Calculated properties

Calculations on a sheet of NiO with MS2 (remark: doubtful: the run may have ended in a false, metastable or unconverged electronic or spin state) yield a total magnetic moment per atom of 0.54 μB per atom. Calculations on B2 RuV with r²SCAN yield a total magnetic moment per atom of 0.40 μB per atom. With GGA-PBE, we obtain for CuZnGe2O6 in R3 (on the lattice of CuZnSn2O6) (remark: doubtful) a total magnetic moment per atom of 0.10 μB per atom. Calculations on rhombohedral BiFeO₃ in R3c with AM05 yield a total magnetic moment per atom of 0.00 μB per atom. In experiments on BiFeO3 (perovskite), the saturation moment per atom is 0.01 μB (in a saturating field, 5 K, weak ferromagnetism of canted antiferromagnet, epitaxial film, SQUID magnetometry). Calculations on TiFeCl6 in R3 with LDA yield a total magnetic moment per atom of 0.50 μB per atom. Calculations on As₂CrKO₇ in C2 with GGA-PBE yield a total magnetic moment per atom of 0.27 μB per atom. With GGA-PBE, we obtain for MnRhGe in Ima2 a total magnetic moment per atom of 1.28 μB per atom. Calculations on Au₃Co₃Sn₂ in R3̄m with LDA yield a total magnetic moment per atom of 0.43 μB per atom. Calculations on Se₆Sn₂V in P3̄m1 (applied [112̄0]–[0001] shear of +2.25%) with PBE+D3(BJ) yield a total magnetic moment per atom of 0.13 μB per atom. Calculations on CaBe3Co in Cmcm with GGA-PBE yield a total magnetic moment per atom of 0.00 μB per atom. With r²SCAN, we obtain for InMn₃O₈Zn₂ in R3̄m a total magnetic moment per atom of 0.86 μB per atom. Calculations on EuGeN₂ in P3m1 with GGA-PBEsol yield a total magnetic moment per atom of 1.67 μB per atom. Calculations on Co₃Fe₄Pd in Im3̄m (cell parameters taken from Fe₄Co₃Ni) with r2SCAN+rVV10 yield a total magnetic moment per atom of 2.25 μB per atom. Calculations on Cr₃Hf₂N₅ in I4/mmm with GGA-PBEsol (remark: not the ground state) yield a total magnetic moment per atom of 0.75 μB per atom. With PBE+U, we obtain for Cs6Co2O5 in P42/mnm a total magnetic moment per atom of 0.00 μB per atom. With PBE+U, we obtain for AgF₆O₂V₃ in P2₁/c a total magnetic moment per atom of 0.50 μB per atom. With HSE06, we obtain for HfO₈Ti₂V in Pmmm (applied [010]–[001] shear of +3.6%) a total magnetic moment per atom of 0.08 μB per atom. Calculations on Mn2NiAuSb2 in R3m (at 4 GPa) with GGA-PBEsol yield a total magnetic moment per atom of 1.47 μB per atom. Calculations on NbO₄Ru in Cmmm (under biaxial strain of +2.4% in the (001) plane) with r²SCAN yield a total magnetic moment per atom of 0.22 μB per atom. Calculations on CoMnO₆Ti₂ in R3 with SCAN yield a total magnetic moment per atom of 0.20 μB per atom. With GGA-PBE, we obtain for MnO in I4̄m2 (cell parameters taken from CoO) a total magnetic moment per atom of 0.00 μB per atom. Calculations on L12 Fe₃Ga with GGA-PBE yield a total magnetic moment per atom of 1.73 μB per atom. With AM05, we obtain for BaO₆Ru₂Sr in Fm3̄m (under biaxial strain of -4.5% in the (001) plane) a total magnetic moment per atom of 0.00 μB per atom. Calculations on LaNa₂NdO₄ in I4̄m2 (uniaxially strained by +3% along [110], zero transverse strain) with GGA-PBEsol yield a total magnetic moment per atom of 0.38 μB per atom. Calculations on CrMoO₆ in P4/mmm with GGA-PBE yield a total magnetic moment per atom of 0.03 μB per atom. With LDA, we obtain for GeSi₂Ti₃V₃ in P6̄ a total magnetic moment per atom of 0.00 μB per atom. Calculations on FeRu in Pm3̄m with vdW-DF2 yield a total magnetic moment per atom of 1.59 μB per atom. With LDA, we obtain for hexagonal close-packed Ni a total magnetic moment per atom of 0.62 μB per atom. As measured, Ni (Fm-3m) has a saturation moment per atom of 0.6 μB (bulk value). Calculations on PdNi2 in Immm (+1.5% uniaxial strain along [001], other dimensions held) with WC yield a total magnetic moment per atom of 0.60 μB per atom. With LDA, we obtain for CrSSe in P3m1 (-3% biaxial strain in the (0001) plane) a total magnetic moment per atom of 0.70 μB per atom. Calculations on BiNiO₃ in R3c with revPBE yield a total magnetic moment per atom of 0.18 μB per atom. With MS2, we obtain for Cu2Ga2HfSnO8 in Imm2 (on the lattice of Cu2In2HfSnO8) a total magnetic moment per atom of 0.05 μB per atom.